compound, case, method, remark, harmonic vibrational frequency of the guest's highest mode with the glass atoms frozen [1/cm], 2nd highest harmonic eigenfrequency of the guest with the glass immobilised [1/cm], 3rd highest harmonic normal-mode frequency of the gas species with the glass network fixed [1/cm], 4th highest harmonic normal-mode frequency of the gas species with the glass network fixed [1/cm], 5th highest harmonic normal-mode frequency of the gas species with the glass network fixed [1/cm], 6th highest harmonic normal-mode frequency of the gas species with the glass network fixed [1/cm]
LaAlO3 in the amorphous state, "one H2 molecule, solute at rest in its lowest-energy site in one amorphous cell, centred 2.44 Å from the nearest atom of the solute-free host, minimum solute–host separation r(H–O) = 2.28 Å", r2SCAN+rVV10, a learned potential made the glass; a structure isn't fully relaxed, 4240, 620, 500, 360, 290, 200